First-principles data

According to PW6B95-D3(BJ)//ωB97X-D3(BJ), the gas-phase protolysis Ti(N(CH3)2)3Cp + N2H4 → Ti(N(CH3)2)3(NH2NH) + CpH (remark: the same calculation in ωB97M-V missed its lab check on activation energies; part of the path wasn't followed, so the barrier may be higher) has a Δ‡H at 298 K (singlet PES, referenced to separated reactants) of 88.0 kJ mol⁻¹. At the ωB97M-V/SMD//B3LYP-D4 level, the aqueous oxidation of the Ge-Ge bond of Ge(GeH3)3-GeH3 (a cluster model of germanium) by peracetic acid with HF (3 further explicit waters, etchant at 1 mol/L, its parts already together, one-step oxidation) (remark: this method missed its lab check) shows a ΔG(separated reactants → reactant complex) at 25 °C of 16.3 kJ mol⁻¹ and a ΔG(separated reactants → product complex) at 25 °C of -324.2 kJ mol⁻¹. According to HISS, Si-site Ru in 4H-SiC [P6_3mc, No. 186] (at the h site of Si, total magnetic moment 1 μ_B for q = +1 and 0 μ_B for q = 0) (remark: such values missed their lab check) has a structural relaxation energy of the q = +1 state from the atomic positions of the q = 0 state of 0.26 eV, a Huang–Rhys factor in charge state +1, starting from the geometry of charge state 0 of 3.1, an effective phonon energy ħΩ in charge state +1, along the +1/0 configuration coordinate of 73 meV, a structural relaxation energy of the q = 0 state from the atomic positions of the q = +1 state of 0.26 eV, a Huang–Rhys factor in charge state 0, starting from the geometry of charge state +1 of 3.1 and an effective phonon energy ħΩ in charge state 0, along the +1/0 configuration coordinate of 74 meV. At the rev-vdW-DF2//r2SCAN+rVV10 level, the reaction Ni* + 2 F* + HI(g) → Ni vacancy + NiFI(g) + HF(g) at a top Ni atom (originally bonded to 5 F) on NiF2(110) facet (simulation cell with a 1.20 nm² cross-section parallel to the surface) (remark: r2SCAN+rVV10 missed its lab check on which materials etch) shows an overall reaction energy per atom removed of 3.27 eV. At the r2SCAN + Kubo-Greenwood on PBEsol geometries level, randomly placed Hf atoms on Mo sites in Mo [Im-3m] (3.0 per 100 lattice sites, atoms at rest, averaged over directions) shows a ρ0 of 4.3 μΩ cm and a residual resistivity per unit defect concentration of 1.4 μΩ cm per % of sites. According to B3LYP-D4/C-PCM, TS1 of the acid hydrolysis, with H3O⁺ in aqueous solution, of the Si-Ge bond linking SiH2(OH) and GeH3 in a SiGe cluster model (3 further explicit waters, etchant at 1 mol/L, direct path with no adduct; at this point: Si-O forms, Si-Ge breaks and H transfer) has a Si–Ge(leaving group) distance of 3.235 Å, a magnitude of the unstable-mode frequency of 70 cm^-1, a forming Si–O bond distance of 1.696 Å and an angle θ between the incipient bond and the bond to the leaving group (LG) of 177 deg. At the HSE06-D3(BJ)//r2SCAN+rVV10 level, the etch step *GaCl2 + HCl(g) → *GaCl2-Cl + H (on 1 As), where Cl is shared with Ga (HCl splitting its H-Cl bond; once the site has reacted with 2 HCl) on bare GaAs(110) (1.35 nm² cell) (remark: its k-points omit Γ, so the gap may be too wide) shows a calculated thin-slab energy gap before the reaction step, taking surface states into account of 2.03 eV, an energy of the highest occupied state of the initial slab, referenced to vacuum of -6.01 eV, a slab LUMO energy vs. vacuum before the reaction step of -3.98 eV and a calculated bandgap of the thin slab with surface states in the adsorbed-product configuration of 2.07 eV. According to r2SCAN, a Cl interstitial defect in NbN [P-6m2, No. 187] (ground-state site, kick-out geometry with Cl on the N site, Cl neighbors: 6 Nb and 9 N, matrix N shifted off-lattice) (remark: rough, from a coarse k-mesh) has a relaxation volume of 22.2 Å^3. According to r2SCAN+rVV10, a slab model of the orthorhombic Pca21 Hf0.5Zr0.5O2 (011) surface (free-standing, 8 cation layers) (polarization along c, alternating Hf and Zr planes, 1 × (O²⁻ added at +P, O²⁻ taken off at −P) per 37 Å² cell) (remark: not checked against measurements; includes the effect of the field from its faces' net charge; the bare film is only metastable; it may have no barrier to the lower form; only metastable) has a reaction energy ΔEr for placing charges on the bare slab's two surfaces (per pair, exothermic if negative) of -0.030 eV. At the PBEsol level, the band of the torsion of OH bonded to Ge (mixed with the torsion of OH bonded to Si; the lower in wavenumber of 2 such; one mode per cell) at the reacting site after the step Ge-O-H* + Hf(NMe2)4 → Ge-O-Hf(NMe2)3* + HNMe2 (earlier: GeCl4 binds at O-H and loses Cl as HCl, then H2O replaces the grafted group's Cl with OH, releasing HCl (three times)) on α-cristobalite SiO2(101) surface with 4.9 single silanol groups per nm² (cell covering 1.6 square nanometres) (remark: not checked against measurements; the product may have lower forms; less sure, as it couples to atoms that were held) shows an absolute IR intensity A per cell (E-field perpendicular to the surface) of 4.4 km/mol. At the optB88-vdW//rev-vdW-DF2 level, SiH4 on Si-terminated tetragonal WSi2(112) with 14.5 preadsorbed Si atoms/nm² (1.24 nm² of surface per periodic cell) (remark: the same calculation in rev-vdW-DF2 missed its lab check on clean surfaces; the surface itself rearranges; the layer rearranges into a lower form than its reference; an adsorbed state may be short-lived; the search may have missed a lower arrangement of the layer) shows an adsorption energy ΔE_ads (exothermic negative) of -0.51 eV and an adsorption energy difference from the bare surface (positive if weaker) of -0.23 eV. According to binary-encounter-Bethe (BEB) theory on G0W0 levels//ωB97X-D3(BJ), gaseous GaMe2(O2CH) (name: (formato)dimethylgallium) (remark: not checked against measurements) has a k_ion (Maxwellian electrons, kBT = 2 eV) of 2.2e-16 m³/s, a k_ion (Maxwellian electrons, kBT = 3 eV) of 2.1e-15 m³/s, a k_ion (Maxwellian electrons, kBT = 5 eV) of 1.6e-14 m³/s and a k_ion (Maxwellian electrons, kBT = 10 eV) of 8.9e-14 m³/s. According to ωB97X-D3(BJ), gaseous WO(OH)BrCl2 has a permanent electric dipole moment (μ) of 2.64 D. According to HSE06, Sc on Zr's site next to Ta on Zr's site in monoclinic ZrO2 [P21/c] (in its lowest form at each charge) (remark: its two charges lie on unlike sites or axes; not checked against measurements) has a trap level Et − Ev (+1/0) of 0.41 eV, a linear pressure coefficient of ε(+1/0) − E_VBM of 1 meV/GPa and a d(EC − ET)/dp, +1/0 level of -5 meV/GPa. According to r2SCAN+rVV10 + transition-state theory with a kT/h prefactor, a regular germanium-germanium bond near the interface of GeO2 with (001) germanium (structural model 2) (0.0 Å into the Ge from interface 1, total charge 0, reaction: Ge-Ge + HF → Ge-F + H-Ge) (remark: one path at one site in one model; may include a change elsewhere in the stack; not checked against measurements) has a log₁₀ of the forward reaction rate (s⁻¹) including zero-point energy at 125 °C of -8.1 and a log₁₀ of the forward reaction rate (s⁻¹) including zero-point energy at 400 °C of 0.7. At the rev-vdW-DF2//r2SCAN+rVV10 level, MeSH adsorbed on Si(111), with one H on each top Si atom (molecular adsorption, coverage 0.87 nm⁻²) (remark: not checked against measurements) shows an adsorbate binding energy Eb (more negative = stronger binding) of -0.21 eV. At the r2SCAN+rVV10+SOC level, NH3_S defect in free-standing single-layer 2H-WS2 (remark: such values missed their lab check) shows a trap level Et − Ev (+2/+1) of -0.84 eV, a trap depth Ec − Et (+2/+1) of 2.56 eV and a vacuum-referenced (+2/+1) charge transition level of -6.57 eV. According to optB88-vdW//rev-vdW-DF2, RuCl2(CO)3* dissociation to RuCl(CO)3* + Cl* on the (100) face of Al-terminated RuAl carrying 1.9 CH3CH(CH2)CH3 per nm² (1.07 nm² of surface per periodic cell) (remark: the same calculation in rev-vdW-DF2 missed its lab check on clean surfaces' barriers; no saddle was found on the path; the top lies below the separated reactants or products) has a maximum energy along the proposed reaction path, relative to the gas-phase reactant of -4.67 eV. At the ωB97M-V//r2SCAN+rVV10 level, HCOOH on amorphous HfO2 with fluorine at 6.7 per nm² (molecular adsorption, coverage 0.84 nm⁻²) (remark: not checked against measurements; one small patch, and a learned potential made the glass; the surface is metastable, as it has a lower form; at best metastable, as a reacted form is lower in r2SCAN+rVV10; a bond of the surface opens) shows an adsorbate binding energy Eb (more negative = stronger binding) of -1.51 eV. According to r2SCAN-D4//ωB97X-D3(BJ), the gas-phase dissociation NbCl5(SMe2) → NbCl4(SMe2) + Cl (remark: not checked against measurements) has a bond dissociation energy at 0 K of 3.09 eV. At the transition-state theory with Eckart tunneling on PW6B95-D3(BJ)//ωB97X-D3(BJ) level, the gas-phase reaction Ga(C2H5)2(NH2) + NH3 → Ga(C2H5)(NH2)2 + C2H6 (remark: the same calculation in ωB97M-V missed its lab check on rates) shows a log10 of the high-pressure-limit rate constant (cm³ molecule⁻¹ s⁻¹) at 100 °C of -25.7, a log10 of the high-pressure-limit rate constant (cm³ molecule⁻¹ s⁻¹) at 200 °C of -23.2, a log10 of the high-pressure-limit rate constant (cm³ molecule⁻¹ s⁻¹) at 300 °C of -21.4 and a log10 of the high-pressure-limit rate constant (cm³ molecule⁻¹ s⁻¹) at 400 °C of -20.1. At the HSE06 level, Ga-site Cd paired with Ga-site Zn in GaN (charge -1, spin 1/2, about C1 symmetry, nucleus: Ga with 4 N at 1.91 to 1.95 Å, 1.91 Å from the atom with the most spin) (remark: the isotropic part lacks core polarization) shows a ⁶⁹Ga principal hyperfine coupling constant (smallest in magnitude) of -85.7 MHz, a ⁶⁹Ga principal hyperfine coupling constant (second largest in magnitude) of -87.1 MHz and a principal value of A(⁶⁹Ga) with the greatest magnitude of -90.6 MHz. According to HSE06 at r2SCAN's lattice, La-site Si in hexagonal La2O3 [P-3m1, No. 164] (net charge +1, approximate point group C3v) has an average distance between the defect Si atom and 4 neighboring O atoms of 1.653 Å. According to r2SCAN, InSb [F-43m] (in shear on (111) along [1-10], other stresses relaxed) (remark: this method missed its lab check) has an ideal shear strength (first maximum of the true stress) of 3.24 GPa and a τ_ideal/G of 0.182. According to r2SCAN, interstitial Ir diffusion in TiSi2 [Cmcm, No. 63] (a < c < b) has a μ(Ir) at the transition state of 0 μ_B, a V_rel (saddle point) of 26.7 Å^3, a shortest Ir-Si interatomic distance at the saddle point of 2.27 Å and a shortest Ir-Ti interatomic distance at the saddle point of 2.69 Å. At the PBEsol ΔSCF on r2SCAN+rVV10 geometries level, an N atom (in C4H13N2OTi; bonded to 2 C and Ti; one of 2 alike) of the adsorbed product of the step O-Ti(NMe2)3* + OH → O-Ti(NMe2)2(OH)* + NMe2 (earlier: Ti(NMe2)4 binds at O-H and loses NMe2 as HNMe2) on hydroxylated (001) face of anatase-phase TiO2 bearing 4.7 terminal OH groups per square nanometer (surface concentration Γ = 0.78 nm⁻²) (remark: not checked against measurements; the real surface's full reconstruction is left out; the product may have lower forms) shows a N 1s binding energy shift relative to N bonded to 2 C and Ti in gas-phase TDMAT of 0.01 eV. At the optB86b-vdW level, a parallel bilayer of GaSe-type InS on ZrSe2 in AbC CaaC stacking (sites lettered from the bottom, anions in capitals, strained to a common lattice) (remark: not checked against measurements; sensitive to the choice of valence shells) shows an energy relative to AbC AbbA stacking of 86.81 meV per unit cell and an interlayer spacing d (between the facing atomic planes) of 3.603 Å. At the r2SCAN level, an O atom (neighbours In at 2.15 Å (which has 5 O), In at 2.16 Å (6 O), In at 2.16 Å (6 O), In at 2.33 Å (6 O); 2.38 Å from the defect) at interstitial H (charge -1; as H on metal; nearest metals In at 1.7 Å, In at 2.2 Å, In at 2.6 Å, In at 2.8 Å and In at 2.9 Å) in amorphous In2O3 (remark: not checked against measurements; a learned potential made the glass; usually not the lowest form at this charge; without the cell's charged background, about 0.2 eV higher per unit of positive charge; with the core hole its sign may differ) shows an initial-state oxygen 1s core-electron binding energy minus its mean value in the film without defects of -0.29 eV and an initial-state ΔBE(O 1s) vs. the same atom without the defect of -0.92 eV. At the PBEsol on rescaled r2SCAN geometries level, B trapped at a vacancy of Al in PtAl2 [Fm-3m] (B next to 3 Pt and 3 Al, including the vacancy's formation, B taken from B2H6 with release of H2, removed Al referred to the pure element) (remark: not checked against measurements) shows a solution energy without ZPE correction of 2.79 eV and a solution energy E_sol with r²SCAN ZPE of 2.41 eV. At the PBEsol level, Ti on Zr's site in rock-salt ZrN [Fm-3m] (remark: not checked against measurements) shows a relaxation volume of -4.3 Å^3, a biaxial strain coefficient of the formation energy, (001) plane, tensile strain positive of 118 meV/% and a strain derivative of the defect formation energy under uniaxial tension along [100] of 49 meV/%. At the RPBE//r2SCAN+rVV10 level, the reaction W(CO)5* → W(CO)4* + CO* (further dissociation; following W(CO)6 → W(CO)5* + CO*; the grafted W is bonded to four W of the surface) on W(110) clean surface (cell cross-section 1.13 nm² parallel to the surface) (remark: not checked against measurements) shows a ΔE_rxn of 0.10 eV and an E_rxn to the product, at the best site located of -0.16 eV. At the r2SCAN level, the N_O defect in a-In-Zn-O (In/Zn = 5/1) (O site originally coordinated by three In at 2.05, 2.09 and 2.09 Å, Fermi level at the CBM, relative to ½N2 and ½O2) (remark: a learned potential made the glass; not checked against measurements, and a related check on crystals missed; one site in one model; may include the glass's own relaxation; includes a lasting rearrangement of the glass) shows an energy required to form the defect in charge state -1 of 4.07 eV.